Calculated properties

Q: What does HSE06 give for O on N's site next to a vacancy of Ga in wurtzite GaN (P63mc) (charge 0, spin 1, about Cs symmetry, nucleus: N with 3 Ga at 1.92 to 1.93 Å, with the most spin, mean of 2 alike) (remark: the ground state is unsure)?
A: The isotropic hyperfine parameter A_iso of ¹⁴N is 18.2 MHz, the ¹⁴N anisotropic hyperfine constant b (A∥ = a + 2b) is 19.0 MHz, the quadrupolar coupling constant CQ for nitrogen-14 is 4.17 MHz, the quadrupolar asymmetry parameter ηQ is 0.04, the Voronoi spin population of the atom is 0.839 electrons and the PAW-sphere s spin population of the atom is 0.023 electrons.